Computed values

B2 AlCo (Pm-3m, cubic) was studied in SevenNet-l3i5 (machine-learned potential), where its volume per atom equals 12 Å3/atom.

Within DFT (PBEsol), Ga<sub>2</sub>InAs<sub>3</sub> (P3m1, trigonal) is found to have a volume per atom of 25 Å3/atom.

Within PET-OMat-S+D3(BJ) (machine-learned potential), GaIn<sub>3</sub>Se<sub>4</sub> (P3m1, trigonal) is found to have a volume per atom of 28 Å3/atom.

Within PET-OMat-S+D3(BJ) (machine-learned potential), ZnCdS<sub>2</sub> (P3m1, trigonal) is found to have a volume per atom of 22 Å3/atom.

Within DFT (PBEsol), AlCuAg (P3m1, trigonal) is found to have a volume per atom of 15 Å3/atom.

Within PBE+D3(BJ), Tl<sub>4</sub>AsF (R-3m, rhombohedral) is found to have a volume per atom of 27 Å3/atom.

Within DFT (PBE), ScNaSTe (P2/m, monoclinic) (Pm order with 67% unlike pairs) is found to have a volume per atom of 23 Å3/atom.

Within r2SCAN meta-GGA, Si3C (R3m) (at 20 GPa) (remark: doubtful: it relaxed to a cell whose proportions differ from the given one's by over 8%) is found to have a volume per atom of 13 Å3/atom.